First-principles data

Task: estimate the DFT-r2SCAN result for cubic Cu<sub>7</sub>Ge in #225.
Answer: lattice constant a 7.242 Å, density 9.048 g/cm³, mean distance to the nearest neighbour 2.561 Å, shortest distance from Ge to its first shell of neighbours 2.561 Å and longest distance from Ge to its first shell of neighbours 2.561 Å

Task: estimate the DFT-PBEsol result for monoclinic SnPbSi<sub>2</sub>CGe<sub>3</sub> in #8.
Answer: density of states within about 0.4 eV of the Fermi level 0.162 states/eV per atom, highest zone-centre vibration of the computed cell 664.2 cm⁻¹ and energy of mixing from Sn2Si2CGe3 and Pb2Si2CGe3 in the Cm structure 16.05 meV/atom

Task: estimate the r²SCAN+D3(BJ)-ATM result for rhombohedral ZnHfS<sub>3</sub> in #167.
Answer: static dielectric constant 34.1

Task: estimate the HSE06+D3 result for hexagonal BBr<sub>3</sub> in #176.
Answer: lowest optical phonon at the zone centre (negative if imaginary) 20.14 cm⁻¹

Q: What does HISS give for hexagonal Ti<sub>4</sub>C<sub>2</sub>SnP in #187?
A: The computed band gap is 0.00 eV.

Q: What does PET-OMat-S (machine-learned potential) give for orthorhombic NbWIrCu in #25?
A: The formation energy is -0.09 eV/atom.

Task: estimate the DFT-r2SCAN result for Al5B2P2Sb5 in R3m (on the lattice of Al5B2P2As5).
Answer: density of states within about 0.4 eV of the Fermi level 0.100 states/eV per atom

Q: What does DFT-HSE06 give for triclinic Pb<sub>2</sub>Hg<sub>4</sub>Se<sub>3</sub>S<sub>3</sub> in #1 ((001)-plane biaxial strain: +3%)?
A: The computed smallest direct gap is 2.058 eV.

Q: What does rev-vdW-DF2 give for Nb7Au in P4/mmm (at 8 GPa)?
A: The volume is 17.2 Å³/atom.

Task: estimate the DFT-PBEsol result for triclinic CsSiS<sub>3</sub> in #2 (ε = +1.5% along [100], all other strain components zero) (remark: without LO-TO splitting).
Answer: highest zone-center phonon 544 cm-1

Task: estimate the mBEEF result for monoclinic BeCdSe<sub>2</sub> in #8.
Answer: hole mass (harmonic mean over directions) 0.416 m_e

Task: estimate the DFT-PBEsol result for Al2SiTe in I-42d (+1.5% shear strain between [001] and [100]).
Answer: energy relative to the unstrained cell 0.674 meV/atom and shear stress 0.550 GPa